When the reaction MoO2Cl2 → MoO2Cl* + Cl* at a full inhibitor layer of butanethiol (bound by BuSH + F* → C4H9S* + HF; 4.2 per nm²) on a-HfO2 (F coverage: 6.7 nm⁻²) (at a gas pressure of 10 Pa, in a 1.19 nm² simulation cell) is calculated with transition-state theory on optB88-vdW//r2SCAN+rVV10 (remark: not checked against measurements; from a constrained structure, not a true saddle; one patch of a glass that a learned potential made; the slab has a lower form; with estimated vibrations), the log10 of the rate constant from the adsorbed state in s⁻¹ at 400 °C is 2.9. We ran transition-state theory on rev-vdW-DF2//r2SCAN+rVV10 on tricarbonyl(trimethylenemethane)ruthenium adsorbed on a full inhibitor layer of 1,3-diisopropylimidazol-2-ylidene (bound by IiPr → C9H15N2* + ½ H2; 1.7 per nm²), less one molecule per cell, on bare TiN(100) (1.78 nm² cell) (remark: not checked against measurements; with estimated vibrations) and found that its Arrhenius activation energy of molecular desorption at 250 °C is 0.99 eV, its base-10 logarithm of the rate constant for desorption of the intact molecule in s⁻¹ at 150 °C is 7.9, its base-10 logarithm of the rate constant for desorption of the intact molecule in s⁻¹ at 250 °C is 10.2 and its base-10 logarithm of the rate constant for desorption of the intact molecule in s⁻¹ at 350 °C is 11.7. When MoO2Cl2 adsorbed on a full inhibitor layer of phenol (bound by phenol + OH* → C6H5O* + H2O; 4.1 per nm²) on a-SiO2 (4.1 OH/nm²) (simulation cell cross-section 1.45 nm²) is calculated with rev-vdW-DF2//r2SCAN+rVV10 (remark: not checked against measurements; one patch of a glass that a learned potential made; the slab has a lower form), the E_ads of the molecule (negative = bound) is -0.39 eV.